First-principles data

Task: estimate the WC result for a (001)-oriented slab of TiPdP (thickness t ≈ 11 Å (ordered-cell indices), V substitution at the outermost Ti sites).
Answer: electron work function 4.2 eV

Task: estimate the optB88-vdW result for MgPtPdAl (110) [No. 216] (d_slab = 13.1 Å).
Answer: electron work function 4.3 eV

Q: What does r²SCAN give for a neutral platinum vacancy (site 2 of 4) in HfMn₂Pt₉ [No. 123] (24-site supercell)?
A: The average displacement of first-nearest-neighbor atoms away from the defect site is -0.035 Å and the max. displacement of host atoms is 0.100 Å.

Task: estimate the MS1 result for an antimony-for-germanium substitution in ordered Ge₀.₁₂₅Si₀.₈₇₅ [No. 12] (site fraction 1/6) (remark: doubtful: the cells may differ in a second way, such as a distortion that only some of them made, so their differences needn't come from the stated change).
Answer: theoretical largest Eg near the Fermi energy 0.803 eV

Q: What does GGA-PBEsol give for ordered Ba₀.₅Sr₀.₅Cl₂ (112̄0) [No. 166] (d_slab = 5.0 Å)?
A: The surface energy σ is 0.2 J/m^2.

Task: estimate the r²SCAN result for BaZn₂AlSn (100) [No. 107] (d_slab = 11.5 Å).
Answer: theoretical VBM–CBM gap 0.0 eV

Q: What does HISS give for GaAl₂P₃ [No. 20]?
A: The theoretical VBM–CBM gap is 2.6 eV.

Task: estimate the HSE06 result for a neutral sulfur vacancy (next to 1 As and 2 In) in a sheet of InAsS₃ (20-site supercell) (remark: doubtful).
Answer: electron affinity 4.4 eV